DFT results

r2SCAN run on B4P3Sb [P3m1, no. 156] finished: average volume per atom = 13.2 Å3/atom
optB86b-vdW run on HfZr2Ta3Mn6 [Cmmm] finished: electronic DOS in a window of about ±0.4 eV centered on the Fermi energy = 0.898 states/eV per atom, spin polarisation near the Fermi level = -16.83 %, largest single-site spin moment (m_max) = 0.261 μ_B
r2SCAN run on Sr2PtNi3 [R-3m, no. 166] finished: ρ = 8.664 g cm⁻³, mean nearest-neighbour (NN) spacing = 2.791 Å, lattice parameter a = 5.271 Å, c-axis lattice parameter = 13.06 Å, average of the 6 shortest interatomic distances from the Ni site = 2.642 Å
HSE03 run on ErPdBi [F-43m, no. 216] (remark: doubtful) finished: electronic DOS in a window of about ±0.4 eV centered on the Fermi energy = 0.062 states/eV per atom, spin polarisation near the Fermi level = 14.67 %
r2SCAN run on MgHg2Zn2Te5 [R3m] finished: min. optical phonon freq. at Γ (imag. as negative) = 17.94 1/cm, in-plane (⊥ c) lattice thermal conductivity at 300 K = 2.063 W/m-K
optB88-vdW run on CoNiZn2 [I4/mmm] finished: electronic DOS in a window of about ±0.4 eV centered on the Fermi energy = 0.829 states/eV per atom
r2SCAN run on BaCdPt2O6 [Amm2, no. 38] (remark: without LO-TO splitting) finished: ω_max(Γ) = 694 1/cm
DD-PBE0 run on zinc-blende GaN [F-43m], +1.5% uniaxial strain along [111] finished: calculated E_g (direct) = 2.873 eV; vs measured: unstrained GaN (zincblende, F-43m): band gap 3.27 eV (direct)
MS-PBEl run on BaCaN4 [C2, no. 5], -3% equibiaxial strain in (001) finished: average volume per atom = 15.6 Å3/atom
PBEsol run on Pb7Sn3 [C2/m], -1% biaxial strain in the (001) plane finished: lattice parameter a = 17.24 Å, b = 4.895 Å, c-axis lattice parameter = 6.945 Å, ρ = 10.43 g cm⁻³, mean nearest-neighbour (NN) spacing = 3.364 Å, distance from lead to the closest atom in its first coordination shell = 3.341 Å
PBEsol run on Hg4LaCd [P4/mmm, no. 123] finished: average volume per atom = 23.9 Å3/atom
r2SCAN run on AgCuSc2S4 [I-42m, no. 121] finished: heat of formation = -1.34 eV per atom
N12 run on SrP3 [C2/m] finished: heat of formation = -0.59 eV per atom
rev-vdW-DF2+SOC run on Sr2K2NiO2Te2 [I4/mmm, no. 139] (remark: not the ground state) finished: total magnetic moment per atom = 0.15 μB/atom
HSE06 run on Ru5Ni [P-6m2, no. 187] finished: bulk modulus = 329 GPa
HSE06 run on Cd2HgZnSe4 [Cm, no. 8] (remark: without LO-TO splitting) finished: ω_max(Γ) = 202 1/cm
PBEsol run on Ti2InN [R-3m, no. 166] (remark: doubtful: two programs disagree under PBEsol) finished: ⟨ρλ⟩ (orientational average) = 14.69 10⁻¹⁶ Ω m², bulk resistivity × MFP, basal plane = 14.52 10⁻¹⁶ Ω m²
GW (G0W0 from HSE06) run on Ba3SrNb2O9 [P-3m1, no. 164] finished: calculated bandgap energy = 5.01 eV
r2SCAN run on CaMgHgF6 [Imm2, no. 44] finished: average volume per atom = 12.6 Å3/atom
PBEsol run on Ga5PAs4 [I-4m2, no. 119] (remark: doubtful) finished: average electronic part of the relative permittivity = 13.22, n_∞ (orientational average) = 3.636
LAK run on A15 Ta3Au [Pm-3n], +1% uniaxial strain along [001] finished: calculated bandgap energy = 0.00 eV; vs measured: unstrained Ta3Au (A15, Pm-3n): band gap 0 eV (a metal, no gap)
MS2 run on AgPt2Zn [I-4m2], on the lattice of RhPt2Zn finished: electronic DOS in a window of about ±0.2 eV centered on the Fermi energy = 0.554 states/eV per atom, Fermi velocity averaged over the Fermi surface = 4.608 10⁵ m/s
HSE12 run on RbMgCsF4 [I4mm, no. 107] finished: calculated bandgap energy = 8.81 eV
PBEsol run on Rb2ThPbSeS3 [Pm, no. 6], keeping the K2ThPbSeS3 lattice (remark: without LO-TO splitting) finished: ω_max(Γ) = 280 1/cm